First-principles data

We ran r²SCAN on an O atom (of a hydroxyl; neighbours Ga at 1.89 Å (which has 4 O), In at 2.22 Å (6 O); H at 0.970 Å; 0.97 Å from the defect) at an O vacancy holding two H (charge +2; as one H on metal and a hydroxyl; the missing O was bonded to 1 In, 1 Ga and 1 Zn; nearest metals Zn at 1.9 Å, Ga at 1.9 Å, In at 2.3 Å, Ga at 3.3 Å and In at 3.7 Å) in a-InGaZnO (In:Ga:Zn = 3:2:1) (remark: such values missed their lab check; a learned potential made the glass; the sign means little, as η is near 1) and found that its quadrupole coupling C_Q of ¹⁷O is 6.68 MHz and its field-gradient asymmetry η is 0.82.
We ran rev-vdW-DF2 on CH2CH2OH on Cp-precovered Ir(111) (1.9 Cp/nm²) (1.61 nm² cell) (remark: this method missed its lab check on clean surfaces; the layer has a lower arrangement that the search missed) and found that its formation energy (against CH4(g), H2O(g) and H2(g)) is 1.36 eV.
We ran HSE06 on r²SCAN geometries on Hf dissolved interstitially in amorphous silicon nitride SiN:H with 20% H (charge 0, mean over cells) (remark: not checked against measurements; the glass is a bond-switching model; a saddle is unconfirmed; a lower path may be missing; charge or spin leaves the guest in some cells; an electronic state is unsure; the glass settles at the lowest site, which raises the barrier) and found that its barrier to migrate 10 Å from its lowest site is 6.50 eV.
We ran PBEsol ΔSCF on r²SCAN+rVV10 geometries on a Cl atom (bonded to Si of the surface; one of 2 alike) of reacted TaCl5 (split into Cl3Ta (on Ni and Si) and 2 × Cl (on Si)) on clean (010)-oriented NiSi surface (Pnma convention, b shorter than a and c) (coverage 0.89 per nm²) (remark: not checked against measurements; the thin slab distorts; the surface is metastable, as it has a lower form; other products may be lower) and found that its core-level Cl 2p3/2 binding-energy shift (relative to Cl bonded to Ta in gaseous TaCl5, a mean over 5 such atoms, after adding the adsorbate-free surface's work function) is -2.60 eV.
When gaseous ZrCp(NH2)2 (name: diamido(cyclopentadienyl)zirconium) is calculated with G0W0@ωB97X-D3(BJ)//ωB97X-D3(BJ) (remark: not checked against measurements), the binding energy of occupied level 7 (counted from the highest, with levels of like energy grouped) is 13.4 eV, the binding energy of occupied level 8 (counted from the highest, with levels of like energy grouped) is 13.8 eV, the binding energy of occupied level 9 (counted from the highest, with levels of like energy grouped) is 15.6 eV, the binding energy of occupied level 10 (counted from the highest, with levels of like energy grouped) is 17.5 eV, the binding energy of occupied level 11 (counted from the highest, with levels of like energy grouped) is 18.0 eV and the binding energy of occupied level 12 (counted from the highest, with levels of like energy grouped) is 22.5 eV.
We ran rev-vdW-DF2 on a single Nb adatom on bare CoSi2(111), ending in a Si-Co-Si trilayer (remark: the same calculation in r2SCAN+rVV10 missed its lab check on barriers) and found that its hopping diffusion barrier in the easiest direction is 2.104 eV.
When the gas-phase ligand exchange via proton transfer Ga(CH3)3 + (CH3)2NNH2 → Ga(CH3N(CH3)NH)(CH3)2 + CH4 is calculated with r²SCAN-D4//ωB97X-D3(BJ) (remark: the same calculation in ωB97M-V missed its lab check on activation energies), the activation enthalpy at 298 K (from separated reactants, singlet path) is 36.3 kJ/mol.
We ran r²SCAN+rVV10 on the short-circuited Pt/o-Hf0.5Zr0.5O2/Pt heterostructure (polar Pca2_1 phase, all layers (111)-oriented) (6 cation planes thick, ordered alloy, fcc Pt strained to fit the film, abrupt single-domain model, polarization counted from cubic fluorite, with Y in place of all the outermost cations and 1/2 O removed for each outermost cation at its top interface, polarized away from the top interface, planes counted from the interface that the polarization points away from) (remark: not checked against measurements) and found that its density of states at the Fermi level in cation plane 1 is 0.039 per eV per cation, its density of states at the Fermi level in cation plane 2 is 0.0012 per eV per cation, its density of states at the Fermi level in cation plane 3 is 5.9e-05 per eV per cation, its density of states at the Fermi level in cation plane 4 is 0.00011 per eV per cation, its density of states at the Fermi level in cation plane 5 is 0.0021 per eV per cation and its density of states at the Fermi level in cation plane 6 is 0.031 per eV per cation.
When an O atom (bonded to 3 In and 1 Zn at 2.06 to 2.18 Å) in amorphous In-Ga-Zn oxide (In:Ga:Zn = 2:1:2) (defect-free, quenched sample 5) is calculated with r²SCAN with semicore states (remark: such values missed their lab check; a learned potential made the glass), the quadrupole coupling C_Q of ¹⁷O is -2.04 MHz.
We ran r²SCAN-D4/SMD//B3LYP-D4 on the aqueous cleavage of the Si-N bond of SiF3-NHSiH3 (a cluster model of silicon nitride) by acid hydrolysis with H3O⁺ (6 further explicit waters, etchant at 1 mol/L, associative path) (remark: this method missed its lab check; no saddle was found, so a constrained structure stands in for it) and found that its Gibbs energy of the fourth transition state relative to the separated reactants (Si-N breaks, 25 °C) is -0.7 kJ/mol.
When the gas-phase silylation Mo(CH2CHCH2)Cp(CO)2 + SiH2Cl2 → Mo(SiHCl2)Cp(CO)2 + CH3CHCH2 is calculated with transition-state theory with Eckart tunneling on PW6B95-D3(BJ)//ωB97X-D3(BJ) (remark: not checked against measurements; part of the path wasn't followed, so the barrier may be higher), the log10 of the rate constant in cm³ molecule⁻¹ s⁻¹ (100 °C, high-pressure limit) is -27.6, the log10 of the rate constant in cm³ molecule⁻¹ s⁻¹ (200 °C, high-pressure limit) is -24.9, the log10 of the rate constant in cm³ molecule⁻¹ s⁻¹ (300 °C, high-pressure limit) is -23.1 and the log10 of the rate constant in cm³ molecule⁻¹ s⁻¹ (400 °C, high-pressure limit) is -21.8.
When the gas-phase reaction Mo(CO)5 + Si(OH)3(Si(OH)3) → Mo(Si(OH)3)2(CO)5 (second reactant: a molecular model of an oxygen vacancy, which is an Si-Si bond; surface modeled: silica) is calculated with ωB97M-V//ωB97X-D3(BJ) (ωB97X-V for some structures), the Eckart tunneling factor at the highest transition state (100 °C) is 1, the Eckart tunneling factor at the highest transition state (200 °C) is 1, the Eckart tunneling factor at the highest transition state (300 °C) is 1 and the Eckart tunneling factor at the highest transition state (400 °C) is 1.